Formula  Symmetry  Case  Theory  Result
L12 Fe₃Ge  -  Fe-site In (InFe), 1 in 24  r²SCAN  DOS near EF (about ±0.4 eV) 0.491 states/eV per atom; spin polarization P close to the Fermi level -18.75 %; total spin magnetic moment of the cell 61.92 μB; maximum local spin moment 2.842 μB
AlCa₂GeAs  P2₁/m, #11  (010)-oriented surface, 12.7 Å film  HSE06  average nearest-neighbor distance 2.661 Å; distance between the top and bottom atomic planes of the slab 11.03 Å; min. internuclear distance 2.384 Å